We ran r²SCAN+rVV10 on the reaction Pb (adatom) + Si (top layer) → Pb (top layer) + Si (adatom) (an adatom's exchange into the top layer) on clean Si0.75Ge0.25(001)-2×1, strained to the lattice of Si (−1.0%) (2.36 nm² cell) (remark: one random arrangement of the alloy) and found that its change in the calculated reaction energy on including ZPE is -0.01 eV.
We ran rev-vdW-DF2 on the surface reaction N2H4(ads) + O(ads) → NH2NH(ads) + OH(ads) on Ru(10-15) bearing 8.9 preadsorbed O per nm² (1.35 nm² cell) (remark: this method missed its lab check on clean surfaces' barriers; the layer rearranges into a higher form than its reference, and a lower one may exist; the search may have missed a lower arrangement of the layer) and found that its reaction barrier referenced to the separately adsorbed reactants is 0.46 eV, its reverse activation energy relative to the separately adsorbed products is 0.49 eV and its change in apparent activation energy relative to the clean surface, both measured from the gas phase is 0.91 eV.
When the point defect B_i in c-boron nitride (charge -1, Cs but nearly C2v symmetry, local vibrational mode: the 3rd highest of 3) is calculated with DFT-r2SCAN, the mode kinetic energy fraction on the defect B is 0.52, the fraction of the mode's kinetic energy on one B atom 1.52 Å from the defect B (larger fraction of 2 such atoms) is 0.23, the E_kin(atom)/E_kin(mode) for B at 1.52 Å from the defect B (smaller ratio of 2 such atoms) is 0.23 and the vibration angle of the defect's B atom from a ⟨110⟩ direction is 2 degrees.
We ran harmonic transition-state theory on optB88-vdW//rev-vdW-DF2 on the elementary step MoP(PF3)4* → MoP(PF3)3* + PF3* on the Mo/N termination of β-Mo2N(001) (remark: the same calculation in rev-vdW-DF2 missed its lab check on barriers; a pose with a barely broken bond is lower; the barrier may be too low, as DFT didn't follow the whole path; an earlier saddle may be higher) and found that its log10 of the forward rate constant in s⁻¹ at 200 °C is 12.6, its log10 of the forward rate constant in s⁻¹ at 300 °C is 12.7 and its log10 of the forward rate constant in s⁻¹ at 400 °C is 12.7.